Computed values

CaPb2AsBi (space group No. 156) was studied in revPBE, where its electronic DOS in a window of about ±0.2 eV centered on the Fermi energy equals 0.324 states/eV per atom.